Calculated properties

DFT-r2SCAN gives a Te atom occupying an O lattice site in monoclinic zirconium(IV) oxide (4-fold Zr-coordinated O site, mean distance 2.21 Å, total magnetic moment 1 μB for q = +3 and 0 μB for q = +2, metastable configuration for q = +2) (remark: it has rearranged away from the named sites; one charge is never the lowest (negative U); the host also self-traps holes; such barriers missed their lab check, and real ones can be far lower) a classical hole capture barrier at charge +2 from the configuration coordinate diagram of 0.15 eV and a non-radiative hole-capture barrier by Marcus theory, starting from charge state +2 of 0.08 eV.
DFT-r2SCAN predicts that the Au interstitial in 4H-carborundum (P6$_{3}$mc, #186) (total magnetization (μB): 1 for q = 0, 0 for q = -1, metastable minimum for q = 0) (remark: one charge is never the lowest (negative U); from an extrapolated curve; such barriers missed their lab check, and real ones can be far lower) has a classical hole capture barrier at charge -1 from the configuration coordinate diagram of 1.51 eV.